With DFT-r2SCAN, we obtain for orthorhombic YHfAu$_6$ (Pmm2, No. 25) an elastic constant C$_{11}$ of 219 GPa, an elastic constant C$_{12}$ of 101 GPa, an elastic constant C$_{13}$ of 102 GPa, an elastic constant C$_{22}$ of 161 GPa, an elastic constant C$_{23}$ of 119 GPa and an elastic constant C$_{33}$ of 226 GPa.
Calculations on Dy3S2Cl5 (Pnma) with DFT-r2SCAN yield an elastic constant C$_{44}$ of 5.2 GPa, an elastic constant C$_{55}$ of 41.1 GPa and an elastic constant C$_{66}$ of 26.4 GPa.
Calculations on orthorhombic LaCo$_2$Zn$_3$ (Pmma, No. 51) with DFT-r2SCAN yield an elastic constant C$_{44}$ of 41.9 GPa, an elastic constant C$_{55}$ of 42.5 GPa and an elastic constant C$_{66}$ of 51.7 GPa.
With r2SCAN+rVV10, we obtain for Na2Cu(CO3)2·3H2O (P21/c) an elastic constant C$_{44}$ of 12.5 GPa, an elastic constant C$_{55}$ of 7.3 GPa, an elastic constant C$_{66}$ of 19.0 GPa, an elastic constant C$_{15}$ of 3.7 GPa, an elastic constant C$_{25}$ of 3.9 GPa and an elastic constant C$_{35}$ of 3.9 GPa.
With DFT-r2SCAN, we obtain for tetragonal Sc$_4$ZrCo$_5$ (P4/mmm, No. 123) an elastic constant C$_{11}$ of 210 GPa, an elastic constant C$_{12}$ of 58.6 GPa, an elastic constant C$_{13}$ of 56.1 GPa, an elastic constant C$_{33}$ of 203 GPa, an elastic constant C$_{44}$ of 62.2 GPa and an elastic constant C$_{66}$ of 63.4 GPa.
Calculations on monoclinic La$_6$Ge$_2$AsS$_3$ (C2/m, No. 12) with r2SCAN+rVV10 yield an elastic constant C$_{44}$ of 69.0 GPa, an elastic constant C$_{55}$ of 34.0 GPa, an elastic constant C$_{66}$ of 33.0 GPa, an elastic constant C$_{15}$ of 18.9 GPa, an elastic constant C$_{25}$ of -7.9 GPa and an elastic constant C$_{35}$ of -4.7 GPa.
With DFT-r2SCAN, we obtain for Mo6Ni6C (Fd-3m) an elastic constant C$_{11}$ of 473 GPa, an elastic constant C$_{12}$ of 187 GPa and an elastic constant C$_{44}$ of 123 GPa.
Calculations on monoclinic Ba$_2$CaSnSe$_4$ (P2/m, No. 10) with r2SCAN+rVV10 yield an elastic constant C$_{46}$ of 14.1 GPa.
Calculations on orthorhombic SrCaCrF$_7$ (Pnma, No. 62) with r2SCAN+U yield an elastic constant C$_{11}$ of 115 GPa, an elastic constant C$_{12}$ of 24.8 GPa, an elastic constant C$_{13}$ of 46.6 GPa, an elastic constant C$_{22}$ of 142 GPa, an elastic constant C$_{23}$ of 40.5 GPa and an elastic constant C$_{33}$ of 144 GPa.
With DFT-r2SCAN, we obtain for orthorhombic La$_3$Ga$_3$Ge (Imm2, No. 44) an elastic constant C$_{11}$ of 125 GPa, an elastic constant C$_{12}$ of 31.0 GPa, an elastic constant C$_{13}$ of 25.1 GPa, an elastic constant C$_{22}$ of 96.7 GPa, an elastic constant C$_{23}$ of 37.1 GPa and an elastic constant C$_{33}$ of 128 GPa.
With DFT-r2SCAN, we obtain for orthorhombic ThRu$_2$B$_2$ (Fddd, No. 70) an elastic constant C$_{11}$ of 266 GPa, an elastic constant C$_{12}$ of 157 GPa, an elastic constant C$_{13}$ of 183 GPa, an elastic constant C$_{22}$ of 364 GPa, an elastic constant C$_{23}$ of 119 GPa and an elastic constant C$_{33}$ of 280 GPa.
Calculations on C6H10O5 (C2) with r2SCAN+rVV10 yield an elastic constant C$_{11}$ of 45.2 GPa, an elastic constant C$_{12}$ of 9.2 GPa, an elastic constant C$_{13}$ of 2.1 GPa, an elastic constant C$_{22}$ of 40.2 GPa, an elastic constant C$_{23}$ of 5.3 GPa and an elastic constant C$_{33}$ of 36.3 GPa.
With DFT-r2SCAN, we obtain for rhombohedral Ba$_2$Pd$_3$Cu (R$\bar{3}$m, No. 166) an elastic constant C$_{11}$ of 106 GPa, an elastic constant C$_{12}$ of 55.5 GPa, an elastic constant C$_{13}$ of 53.2 GPa, an elastic constant C$_{33}$ of 121 GPa, an elastic constant C$_{44}$ of 17.9 GPa and an elastic constant C$_{14}$ of 4.6 GPa.
With DFT-r2SCAN, we obtain for Pd5AgAu6 (Cmmm) an elastic constant C$_{11}$ of 196 GPa, an elastic constant C$_{12}$ of 137 GPa, an elastic constant C$_{13}$ of 150 GPa, an elastic constant C$_{22}$ of 195 GPa, an elastic constant C$_{23}$ of 153 GPa and an elastic constant C$_{33}$ of 192 GPa.
With DFT-r2SCAN, we obtain for tetragonal MgNbN$_2$ (I4$_1$/amd, No. 141) an elastic constant C$_{11}$ of 556 GPa, an elastic constant C$_{12}$ of 144 GPa, an elastic constant C$_{13}$ of 108 GPa, an elastic constant C$_{33}$ of 435 GPa, an elastic constant C$_{44}$ of 160 GPa and an elastic constant C$_{66}$ of 202 GPa.
Calculations on tetragonal Ta$_2$Co$_2$InSb (I$\bar{4}$2d, No. 122) with DFT-r2SCAN yield an elastic constant C$_{11}$ of 331 GPa, an elastic constant C$_{12}$ of 101 GPa, an elastic constant C$_{13}$ of 101 GPa, an elastic constant C$_{33}$ of 329 GPa, an elastic constant C$_{44}$ of 80.0 GPa and an elastic constant C$_{66}$ of 80.4 GPa.
With DFT-r2SCAN, we obtain for triclinic Ta$_2$NiGe (P$\bar{1}$, No. 2) an elastic constant C$_{11}$ of 337 GPa, an elastic constant C$_{12}$ of 120 GPa, an elastic constant C$_{13}$ of 143 GPa, an elastic constant C$_{22}$ of 389 GPa, an elastic constant C$_{23}$ of 152 GPa and an elastic constant C$_{33}$ of 394 GPa.
Calculations on tetragonal Mg$_8$Sb (I4/mmm, No. 139) with DFT-r2SCAN yield an elastic constant C$_{11}$ of 63.5 GPa, an elastic constant C$_{12}$ of 29.0 GPa, an elastic constant C$_{13}$ of 33.9 GPa, an elastic constant C$_{33}$ of 56.1 GPa, an elastic constant C$_{44}$ of 25.2 GPa and an elastic constant C$_{66}$ of 7.4 GPa.
With r2SCAN+rVV10, we obtain for orthorhombic RhBi$_3$ (Pnma, No. 62) an elastic constant C$_{44}$ of 15.9 GPa, an elastic constant C$_{55}$ of 16.5 GPa and an elastic constant C$_{66}$ of 15.1 GPa.
With DFT-r2SCAN, we obtain for monoclinic SrAl$_2$TeO$_6$ (C2/c, No. 15) an elastic constant C$_{46}$ of -5.0 GPa.
Calculations on Cr3Sb(PO4)6 (P1) with r2SCAN+U yield an elastic constant C$_{45}$ of 1.9 GPa, an elastic constant C$_{46}$ of -5.3 GPa and an elastic constant C$_{56}$ of 1.4 GPa.
Calculations on monoclinic NiPt$_5$ (C2/m, No. 12) with DFT-r2SCAN yield an elastic constant C$_{46}$ of -21.9 GPa.
With DFT-r2SCAN, we obtain for monoclinic Sr$_3$NiZn$_3$ (C2/m, No. 12) an elastic constant C$_{11}$ of 33.3 GPa, an elastic constant C$_{12}$ of 23.3 GPa, an elastic constant C$_{13}$ of 22.8 GPa, an elastic constant C$_{22}$ of 47.5 GPa, an elastic constant C$_{23}$ of 32.3 GPa and an elastic constant C$_{33}$ of 59.7 GPa.
With DFT-r2SCAN, we obtain for orthorhombic V$_{12}$MnGe$_3$ (Pmmm, No. 47) an elastic constant C$_{44}$ of 78.2 GPa, an elastic constant C$_{55}$ of 87.0 GPa and an elastic constant C$_{66}$ of 83.2 GPa.